DFT results

| crystal | symmetry | theory | mean force-constant self-term for Zn [N/m] | mean force-constant self-term for C [N/m] | mean force-constant self-term for O [N/m] | mean force-constant self-term for N [N/m] | mean force-constant self-term for H [N/m] |
|---|---|---|---|---|---|---|---|
| C6H12N6O10Zn | P-1 | r²SCAN+rVV10 | 144 | 826 | 450 | 705 | 257 |